{"compound": "V3GeSi5", "space_group": "No. 107", "method": "r2SCAN+rVV10", "density of states within about 0.2 eV of the Fermi level [states/eV per atom]": 0.386}
{"compound": "PtCaGe2", "space_group": "No. 166", "system": "cell parameters taken from BaPtGe2", "method": "r2SCAN", "density of states within about 0.2 eV of the Fermi level [states/eV per atom]": 0.309, "mean Fermi velocity [10⁵ m/s]": 7.376}
{"compound": "CuPt5P", "space_group": "No. 123", "system": "ε_[100] = -1.2%, uniaxial", "method": "BEEF-vdW", "density of states within about 0.2 eV of the Fermi level [states/eV per atom]": 0.798, "energy relative to the unstrained cell [meV/atom]": 0.808, "uniaxial stress, positive in tension [GPa]": -1.362}
{"compound": "GaCuAu2", "space_group": "No. 225", "system": "cell parameters taken from Au2CuSn", "method": "PBEsol+D3", "density of states within about 0.2 eV of the Fermi level [states/eV per atom]": 0.356, "mean Fermi velocity [10⁵ m/s]": 9.862}
{"compound": "MnFe2Al3", "space_group": "Cmmm", "method": "OFR2", "density of states within about 0.2 eV of the Fermi level [states/eV per atom]": 0.624, "spin polarisation near the Fermi level [%]": -53.08, "largest spin moment on one atom [μB]": 2.563}
{"compound": "GaPtZr", "space_group": "No. 189", "system": "cell parameters taken from ZrFeGa", "method": "PBEsol", "density of states within about 0.2 eV of the Fermi level [states/eV per atom]": 0.287}
{"compound": "TaK2Br6", "space_group": "No. 225", "system": "ε_[110] = +2.4%, uniaxial", "method": "PBEsol", "density of states within about 0.2 eV of the Fermi level [states/eV per atom]": 0.870, "energy relative to the unstrained cell [meV/atom]": 0.940, "uniaxial stress, positive in tension [GPa]": 0.386}
{"compound": "Pt7Mn", "space_group": "No. 65", "system": "under biaxial strain of +1.5% in the (001) plane", "method": "mBEEF", "density of states within about 0.2 eV of the Fermi level [states/eV per atom]": 1.014, "spin polarisation near the Fermi level [%]": 12.24, "largest spin moment on one atom [μB]": 4.106}
{"compound": "Fe2ZnSn4", "space_group": "R-3m", "method": "OFR2", "remark": "not the ground state", "density of states within about 0.2 eV of the Fermi level [states/eV per atom]": 0.474, "spin polarisation near the Fermi level [%]": -17.95, "largest spin moment on one atom [μB]": 2.093}
{"compound": "Sn4Pd2CaSrSi2", "space_group": "No. 5", "system": "cell parameters taken from SrCaPd2Ga4Si2", "method": "optB88-vdW", "density of states within about 0.2 eV of the Fermi level [states/eV per atom]": 0.409}
{"compound": "CuOF", "space_group": "No. 12", "method": "HSE06", "density of states within about 0.2 eV of the Fermi level [states/eV per atom]": 0.196, "spin polarisation near the Fermi level [%]": -100, "largest spin moment on one atom [μB]": 0.439}
{"compound": "TiMoS4", "space_group": "P-6m2", "method": "LDA", "density of states within about 0.2 eV of the Fermi level [states/eV per atom]": 0.282}
{"compound": "Ag3PrBi2", "space_group": "P-3m1", "method": "PBEsol", "density of states within about 0.2 eV of the Fermi level [states/eV per atom]": 1.695, "spin polarisation near the Fermi level [%]": 92.74, "largest spin moment on one atom [μB]": 2.058}
{"compound": "Rh2BaSb2", "space_group": "No. 139", "system": "cell parameters taken from BaRh2As2", "method": "rev-vdW-DF2", "density of states within about 0.2 eV of the Fermi level [states/eV per atom]": 0.490}
{"compound": "PdAlCl6", "space_group": "P-1", "method": "r2SCAN", "remark": "doubtful: the average over energy may be far from the value at the Fermi level itself, and can even change the other way", "density of states within about 0.2 eV of the Fermi level [states/eV per atom]": 0.655}
{"compound": "PdNi2PtLa4", "space_group": "No. 25", "method": "HSE06", "density of states within about 0.2 eV of the Fermi level [states/eV per atom]": 0.624}
{"compound": "Ti3HfN2", "space_group": "No. 99", "method": "r2SCAN", "density of states within about 0.2 eV of the Fermi level [states/eV per atom]": 0.461}
{"compound": "Ir2PtAl3", "space_group": "P4/mmm", "system": "on the lattice of Co2PtAl3", "method": "HSE06", "density of states within about 0.2 eV of the Fermi level [states/eV per atom]": 0.141}
{"compound": "Ir2Ti4Si3Ge", "space_group": "No. 38", "method": "HSEsol", "density of states within about 0.2 eV of the Fermi level [states/eV per atom]": 0.315}
{"compound": "CoRu3NbTi3", "space_group": "No. 38", "method": "BEEF-vdW", "density of states within about 0.2 eV of the Fermi level [states/eV per atom]": 0.581, "spin polarisation near the Fermi level [%]": 33.51, "largest spin moment on one atom [μB]": 1.277}
{"compound": "Al3NiIn3Ge2", "space_group": "No. 189", "method": "HSE06", "density of states within about 0.2 eV of the Fermi level [states/eV per atom]": 0.282, "shear modulus (Hill average) [GPa]": 31.35, "Young's modulus (Hill average) [GPa]": 82.53, "elastic constant C11 [GPa]": 111.2, "elastic constant C12 [GPa]": 65.84, "elastic constant C13 [GPa]": 47.58}
{"compound": "Pt3YbB2", "space_group": "No. 191", "method": "r2SCAN", "remark": "doubtful: two programs disagree under PBEsol", "density of states within about 0.2 eV of the Fermi level [states/eV per atom]": 0.257}
{"compound": "InPtLaO6", "space_group": "No. 149", "method": "rev-vdW-DF2", "density of states within about 0.2 eV of the Fermi level [states/eV per atom]": 0.821}
{"compound": "Mn4ScLuC4", "space_group": "No. 22", "method": "r2SCAN+SOC", "density of states within about 0.2 eV of the Fermi level [states/eV per atom]": 0.687}